r²SCAN+rVV10 run on TaW4Cr4 intermetallic in I4/mmm, #139, under 9 GPa finished: V/N = 13.7 A^3/atom
MACE-MPA-0 (machine-learned potential) run on Ni3In2Se2 shandite finished: V/N = 17.7 A^3/atom
r²SCAN+D3(BJ) run on Cd3Be2STe4 in Cm, #8 finished: V/N = 27.1 A^3/atom
HSE06 run on Ba2Mo2NO5 in P4/mmm, #123 finished: V/N = 12.9 A^3/atom